PBEsol gives rock salt lanthanum antimonide (remark: doubtful) an electron-phonon interaction constant lambda of 0.080 and an electronic mean free path at T = 300 K of 27.43 nm.

PBEsol gives ordered Sc0.5In0.5N (#166) (remark: without LO-TO splitting) a top zone-centre optical mode of 580 cm⁻¹.